Computed values

gaseous AsCl2(NiPr2), name: dichloro(diisopropylamino)arsine / ωB97M-V//ωB97X-D3(BJ) / As 4p component of the MO hosting the attached electron after geometry relaxation of the anion: 73 % / Cl 3p component of the MO hosting the attached electron after geometry relaxation of the anion: 21 % / rms radius of the added electron's orbital at the anion equilibrium geometry: 1.9 Å
gaseous AsMe2(OiPr), name: isopropoxydimethylarsine / ωB97M-V//ωB97X-D3(BJ) (remark: the ion is at best metastable) / As 4p component of the MO hosting the attached electron after geometry relaxation of the anion: 68 % / O 2p component of the MO hosting the attached electron after geometry relaxation of the anion: 18 % / H 1s component of the MO hosting the attached electron after geometry relaxation of the anion: 6 % / proportion of the added electron's orbital lying outside the occupied shells of the free atoms at the optimized anion geometry: 5 % / rms radius of the added electron's orbital at the anion equilibrium geometry: 2.1 Å